DFT results

At the r²SCAN level, H_i near the SiO2/Al0.25Ga0.75N interface, both polar faces of Al0.25Ga0.75N (4.8 Å into the Al0.25Ga0.75N from interface 2, the N face, (000-1), of Al0.25Ga0.75N against SiO2, bonded to 1 N at charge +1, bonded to 3 Al at charge -1) (remark: one site in one model; the same calculation in HSE06 missed its lab check) shows a transition level above valence band of Al0.25Ga0.75N (+1/-1) of 2.14 eV.